ZrCo2Si2 [#139], Ni substitutional on Co, on 1 of 10 sublattice sites by DFT-PBE => average DOS within approximately ±0.4 eV of the Fermi level 0.592 states/eV per atom
CuInY2 [#123], neutral Cu vacancy, simulation box of 32 atoms by DFT (r2SCAN) => average DOS within approximately ±0.4 eV of the Fermi level 0.747 states/eV per atom
Hf2Al4C5 [#12] by DFT-PBEsol => average DOS within approximately ±0.4 eV of the Fermi level 0.148 states/eV per atom
Si8Ge6SnC [#8] by GFN1-xTB (tight binding) => average DOS within approximately ±0.4 eV of the Fermi level 0.347 states/eV per atom, mixing enthalpy with respect to Pm Si4Ge3Sn and Pm Si4Ge3C -17.66 meV/atom
NbMo3N4 [P-6m2] by DFT (r2SCAN) => average DOS within approximately ±0.4 eV of the Fermi level 0.336 states/eV per atom
Rh3Si2 [P-3m1], Pt substituting for Rh (12-fold site), 1 in 18 by DFT (r2SCAN) => average DOS within approximately ±0.4 eV of the Fermi level 0.212 states/eV per atom
HfZrTiN3 [P3m1] by DFT (r2SCAN) => average DOS within approximately ±0.4 eV of the Fermi level 0.332 states/eV per atom
Pb2MoZrHf2 [#12], neutral Pb-on-Hf antisite, simulation box of 36 atoms by DFT (r2SCAN) => average DOS within approximately ±0.4 eV of the Fermi level 0.589 states/eV per atom
NbTaC [#156] by LAK => average DOS within approximately ±0.4 eV of the Fermi level 0.263 states/eV per atom
PbGe5 [C2/m] by RPBE+D3 => average DOS within approximately ±0.4 eV of the Fermi level 0.199 states/eV per atom
Ga2Y [#191], Sn substitutional on Ga, doped with 25% tin by PW91 => average DOS within approximately ±0.4 eV of the Fermi level 0.356 states/eV per atom
WNbS2Se2 [#187] by vdW-DF (remark: doubtful) => average DOS within approximately ±0.4 eV of the Fermi level 0.421 states/eV per atom
ordered WGe0.5Si1.5 [#8] by DFT (r2SCAN) => average DOS within approximately ±0.4 eV of the Fermi level 0.124 states/eV per atom
1T-PtSe2, neutral Se vacancy, biaxial ε∥ = -2% on (0001), 27 atoms/cell by DFT-PBE => average DOS within approximately ±0.4 eV of the Fermi level 0.305 states/eV per atom
SrAlSi [P-6m2] by MS2 => average DOS within approximately ±0.4 eV of the Fermi level 0.384 states/eV per atom
hcp Al [#194] by MS2 => average DOS within approximately ±0.4 eV of the Fermi level 0.405 states/eV per atom
Ag2NiSn [P4/nmm], neutral Ag vacancy (13-fold site), 32-atom cell by DFT-PBE => average DOS within approximately ±0.4 eV of the Fermi level 0.481 states/eV per atom
δ-TiN by rSCAN => average DOS within approximately ±0.4 eV of the Fermi level 0.402 states/eV per atom
TiRbPBr2 [#187], neutral Br-on-P antisite, simulation box of 35 atoms by DFT-PBEsol => average DOS within approximately ±0.4 eV of the Fermi level 0.261 states/eV per atom
W4Ta3 [#146], neutral W-on-Ta antisite, simulation box of 35 atoms by DFT-PBE => average DOS within approximately ±0.4 eV of the Fermi level 0.568 states/eV per atom
SnZrS2Se2, Cl substitutional on Se in a sheet, doped with 25% chlorine by DFT-PBE (remark: doubtful) => average DOS within approximately ±0.4 eV of the Fermi level 0.186 states/eV per atom
TlNi2S2 [#139], neutral Tl-on-Ni antisite, simulation box of 25 atoms by DFT (LDA) => average DOS within approximately ±0.4 eV of the Fermi level 0.802 states/eV per atom
MoTiSSe3 [#156], neutral Se vacancy (site 5 of 6), simulation box of 36 atoms by PBE+D3(BJ) => average DOS within approximately ±0.4 eV of the Fermi level 0.355 states/eV per atom
CsCl-type CoSi, Ru substitutional on Co, on 1 of 16 sublattice sites by rSCAN => average DOS within approximately ±0.4 eV of the Fermi level 0.284 states/eV per atom, spin polarisation in the vicinity of the Fermi level -10.92 %, maximum local spin moment 0.995 Bohr magnetons